Calculated properties

At the r2SCAN+rVV10 level, a surface Rh atom (bonded to H and 9 Rh, and to 2 B of the adsorbate; 0.1 Å above the adsorbate-free surface's top heavy atom) beside reacted B2H6 (split into B2H5 (on Rh) and H (on Rh)) on clean Rh(111) (coverage 1.01 × 10¹⁴ cm⁻²) (remark: other products may be lower) shows a bond length Rh-H of 1.83 Å, a shortest bond length Rh-Rh of 2.69 Å, a longest bond length Rh-Rh of 2.75 Å and a bond length Rh-B (to the adsorbate) of 2.14 Å.